sulvanite-type Cu3VTe4 (P-43m, cubic) / DFT-r2SCAN / atomic volume: 25.7 Å³/atom